Calculated properties

Task: estimate the harmonic transition-state theory on r2SCAN+rVV10//rev-vdW-DF2 result for the surface reaction cyclo[CCHCHCHCHCH](ads) → cyclo[CCCHCHCHCH](ads) + H(ads) on Mo(321) (remark: the same calculation in rev-vdW-DF2 missed its lab check on barriers).
Answer: base-10 logarithm of the forward reaction rate constant in s⁻¹ at 200 °C 8.9, base-10 logarithm of the forward reaction rate constant in s⁻¹ at 300 °C 9.7, base-10 logarithm of the forward reaction rate constant in s⁻¹ at 400 °C 10.3 and common logarithm of the rate constant of the back reaction in s⁻¹ per site, at 300 °C and unit coverages 2.6

Q: What does one-shot HSE06 on r2SCAN+rVV10 orbitals and geometries give for a free-standing (001) film of 5 cation layers cut from non-polar orthorhombic (Pbcn) Hf0.5Zr0.5O2 (indexed on a 5.0 × 5.7 × 5.2 Å cell, Hf and Zr in alternate planes, bare) (remark: this method missed its lab check; the k-mesh can miss a band edge)?
A: The average bulk-referenced IP of the two surfaces is 8.23 eV.

Task: estimate the HSE06 hybrid DFT result for Zn(Ga)-Zn(Ga) in monoclinic InGaZnO4 (No. 10) (Ga and Zn ordered in rows, charge 0, spin 1, about C2h symmetry, nucleus: O with 3 Zn at 2.01 to 2.04 Å, with the most spin, mean of 2 alike).
Answer: ¹⁷O Fermi contact term -26.8 MHz, ¹⁷O axial hyperfine parameter b with A∥ = a + 2b -59.9 MHz, ¹⁷O CQ -13.2 MHz, EFG asymmetry parameter η 0.12, spin-up minus spin-down electron count in the atom's Voronoi cell 0.822 electrons and PAW-sphere s spin population of the atom 0.013 electrons

Q: What does r2SCAN+rVV10 give for the reaction HfCl4 → HfCl3* + Cl* at a full inhibitor layer of 3-hexyne (bound by hexyne → C6H9* + ½ H2; 2.7 per nm²) on bare Cu(111) (1.48 nm² cell) (remark: the inhibitors move aside, over an unknown barrier)?
A: The reacting Hf···Cl separation at the transition state is 3.48 angstrom and the reacting Cl···Cu separation at the transition state is 2.57 angstrom.

Q: What does HSE06-D3(BJ)//r2SCAN+rVV10 give for the reaction Hf(NEtMe)4 → HfC12H32N4(H)* (in which the surface's O-H bond parts, with what it took from the surface in brackets; Hf(NEtMe)4 = tetrakis(ethylmethylamido)hafnium) at a full inhibitor layer of aniline (bound by aniline + OH* → C6H6N* + H2O; 4.2 per nm²) on amorphous HfO2 with 6.7 OH per nm² (1.19 nm² cell) (remark: not checked against measurements; a surface atom is drawn up, over an unknown barrier; an unconfirmed saddle; crowded by its periodic images; one patch of a glass that a learned potential made)?
A: The transition-state energy relative to the adsorbed state is 2.22 eV.

Task: estimate the HSE06 (relaxed in HSE06) result for substitutional N at the O site in a-InGaZnO with In:Ga:Zn = 1:4:1 (at an O site originally bonded to Ga at 1.83 Å, Ga at 1.92 Å, Ga at 2.15 Å) (remark: a learned potential made the glass; not checked against measurements, and a related check on crystals missed; one site in one model; includes a lasting rearrangement of the glass).
Answer: (0/+) level's depth below the conduction band minimum 0.92 eV, (-/+) level relative to the valence band maximum 1.89 eV and (0/+) level relative to the valence band maximum 2.10 eV

Task: estimate the PBE0-D3(BJ)//ωB97X-D3(BJ) result for the gas-phase dissociative ionization e⁻ + WF4(NH2) → WF3(NH2)⁺ + F + 2 e⁻ (remark: not checked against measurements).
Answer: thermochemical threshold at 0 K 12.91 eV

Q: What does LAK on r2SCAN geometries give for a Zn atom (neighbours O at 1.83 and 1.85 Å; nearest metal Ga at 2.61 Å; 2.53 Å from the defect) at an O vacancy holding one H (charge 0; as H on metal; the missing O was bonded to 2 Ga and 1 Zn; nearest metals Ga at 1.8 Å, Zn at 2.0 Å, Ga at 2.4 Å, Zn at 2.5 Å and Zn at 3.1 Å) in amorphous In-Ga-Zn-O (In:Ga:Zn = 1:3:6) (remark: not checked against measurements; a learned potential made the glass; it may ionize in a larger cell; the isotropic part lacks core polarization; this form is never the stable one in HSE06)?
A: The isotropic ⁶⁷Zn hyperfine coupling constant is 188 MHz, the principal ⁶⁷Zn HFCC (smallest in magnitude) is 171 MHz, the intermediate-magnitude ⁶⁷Zn A-tensor principal component is 185 MHz and the largest-magnitude principal value of the ⁶⁷Zn hyperfine tensor is 209 MHz.

Q: What does a collision-limit estimate on r2SCAN-D4//PBE0-D3(BJ) give for the gas-phase reaction W(CO)5(PF3) → W(CO)5 + PF3 (remark: not checked against measurements)?
A: The log10 k∞ (s⁻¹), upper bound, 200 °C is -1.8, the log10 k∞ (s⁻¹), upper bound, 300 °C is 1.6 and the log10 k∞ (s⁻¹), upper bound, 400 °C is 4.0.

Task: estimate the r2SCAN+rVV10 result for SiI4 adsorbed on Si(111)-(1×1)-H with monolayer H termination of the top Si atoms (coverage 0.87 per nm², intact) (remark: not checked against measurements).
Answer: adsorbate binding energy Eb (more negative = stronger binding) -0.41 eV

Q: What does r2SCAN+rVV10 give for an inhibitor layer of pyridine (bound by pyridine + H* → C5H6N*) on amorphous TiO2 with 4.1 OH per nm² (1.46 nm² cell, 0.7 molecules per nm²) (remark: one patch of a glass that a learned potential made)?
A: The average Bader partial charge of the largest surface-bound fragment of a molecule is 0.88 e and the change in the cell's dipole moment from the uninhibited surface (positive if its positive end points outward) is 0.40 e Å.

Task: estimate the r2SCAN meta-GGA result for a Ga dangling bond with two As and one O back-bond near the Al2O3/cation-terminated In0.5Ga0.5As(001) interface (0.5 Å into the In0.5Ga0.5As from interface 1, the upper cation-terminated (001) face of In0.5Ga0.5As against Al2O3, total charge 0, reaction: Ga-H → bare Ga + H in a nearby bond) (remark: one path at one site in one model; the bonds that change differ from those named; the products have a lower arrangement; not checked against measurements).
Answer: reverse energy barrier 0.35 eV and ΔE = E_final − E_initial 1.33 eV

Task: estimate the r2SCAN meta-GGA result for the I2 stacking fault on (0001) in Os (P63/mmc) (under 3% tensile strain along the plane's normal, counting the work against that constant stress) (remark: rough).
Answer: expansion normal to the fault plane 0.09 angstrom

Q: What does optB88-vdW//rev-vdW-DF2 give for SiCl2I2 adsorbate on CoSi2(111), Si-terminated (remark: the same calculation in rev-vdW-DF2 missed its lab check)?
A: The adsorption energy ΔE_ads (exothermic negative) is -0.70 eV and the E_f (vs. HCl(g), SiH4(g), HI(g), H2(g)) is -3.66 eV.

Q: What does r2SCAN meta-GGA give for the 13 O atoms (those within 4 Å of the defect) at an O vacancy holding one H (charge +1; as H on metal; the missing O was bonded to 1 In and 2 Ga; nearest metals Ga at 1.8 Å, In at 2.3 Å, Ga at 2.7 Å, In at 3.6 Å and In at 3.6 Å) in amorphous In-Ga-Zn oxide (In:Ga:Zn = 4:1:1) (remark: not checked against measurements; a learned potential made the glass; without the cell's charged background, about 0.2 eV higher per unit of positive charge)?
A: The mean initial-state O 1s core-level shift (CLS) in binding energy vs. the same atoms without the defect is 0.00 eV.

Task: estimate the HISS result for Cl on O's site in amorphous Ga-Zn oxide (Ga:Zn = 2:1) (at an O site originally bonded to Ga at 1.82 Å, Ga at 1.84 Å, Zn at 1.95 Å, Fermi level at the conduction band minimum, against ½Cl2 and ½O2) (remark: a learned potential made the glass; not checked against measurements; one site in one model; includes a lasting rearrangement of the glass).
Answer: E^f (q = +1) 3.43 eV and E^f (q = -1) 3.86 eV

Task: estimate the CCSD(T)//ωB97X-D3(BJ) result for gaseous CF2BrCF2Br (name: 1,2-dibromotetrafluoroethane) (remark: not checked against measurements).
Answer: electron affinity E(optimized neutral) − E(optimized anion) 1.17 eV and VDE of the anion 2.81 eV

Q: What does rev-vdW-DF2 give for the breakdown of adsorbed Al(N(CH3)2)2Cl into surface-bound Al(N(CH3)2)Cl and N(CH3)2 fragments on the aluminum-terminated (110) face of Al3Ti (remark: this method missed its lab check)?
A: The activation energy from the adsorbed reactant is 0.86 eV and the transition-state energy referenced to the vapor-phase reactant is -1.97 eV.

Q: What does ωB97M-V with measured sublimation enthalpies and rev-vdW-DF2's formation energy of the solid give for the reaction 3 Rh(C2H4)2Cp(g) + 4 SiH3N(CH3)2(g) → Rh3Si4(s) + 3 CpH(g) + 4 CH3NCH2(g) + 6 C2H4(g) + 13/2 H2(g) (remark: this method missed its lab check)?
A: The ΔHr at 298 K is -0.58 eV.

Task: estimate the PBEsol (partly with r2SCAN force constants) + T-matrix and Boltzmann transport result for H(O) in m-ZrO2 (threefold O site, charge +1, no free-carrier scattering, averaged over directions) (remark: the same calculation in r2SCAN missed its lab check on dopants that give free carriers; the defect's scattering is probably a little low; the host's anharmonic force constants fit less well than usual).
Answer: lattice thermal conductivity (LTC) with 1 × 10^17 defects/cm^3 at T = 300 K 10.7 W m-1 K-1, lattice component of the thermal conductivity at 300 K with 1 × 10¹⁸ defects per cm³ 10.7 W m-1 K-1, phonon contribution to the thermal conductivity at 300 K with 1 × 10¹⁹ defects per cm³ 10.7 W m-1 K-1, lattice contribution to the thermal conductivity at 300 K with 1 × 10²⁰ defects per cm³ 10.1 W m-1 K-1 and κ_lat(300 K) at a defect concentration of 1×10²¹ cm⁻³ 7.52 W m-1 K-1

Task: estimate the LAK ΔSCF on r2SCAN geometries result for the metal atom (of those within 4 Å) whose 1s level changes most at an O vacancy (charge +2) in amorphous In-Ga-Zn-O (In:Ga:Zn = 1:1:2) (remark: not checked against measurements; a learned potential made the glass; some sites include a lasting rearrangement of the glass).
Answer: Zn 2p XPS BE shift variability between sites where the probed atom is Zn (1 SD, n = 9) 0.16 eV

Q: What does r2SCAN + Kubo-Greenwood on PBEsol geometries give for a random distribution of Si on the Ta sublattice of trigonal Ta2N (No. 164) (6.1 per 100 lattice sites, or 9% of the Ta sites, atoms at rest, averaged over directions) (remark: not checked against measurements; many defects may have changed form on relaxing; a cell changed shape, which a film might not allow)?
A: The electrical resistivity in the T → 0 limit is 64.5 μΩ cm and the ratio of residual resistivity ρ0 to defect content is 11 μΩ cm per % of sites.

Q: What does PBEsol on r2SCAN geometries give for Ag on W's site in amorphous W2N (mean over sites) (remark: not checked against measurements; a learned potential made the glass)?
A: The site-substitution energy against elemental bulk Ag and W is 1.31 eV.

Q: What does HSE06//r2SCAN+rVV10 give for monolayer MoS2 with 2.9 Cl per nm² adsorbed (1.40 nm² cell) (remark: a rebuilt layer, which a real surface needn't reach; this coverage is unstable against its neighbours, or a lower structure was missed)?
A: The valence band maximum of the slab relative to vacuum is -6.62 eV and the absolute conduction band edge energy of the slab (vacuum scale) is -5.99 eV.